Computed values

compound & theory & remark & ΔH^‡(298 K), single step [kJ mol⁻¹] \\
\hline
gas-phase reaction SnH3(CF3) → SnH2 + CHF3 & CCSD(T)//PBE0-D3(BJ) & not checked against measurements & 220.3 \\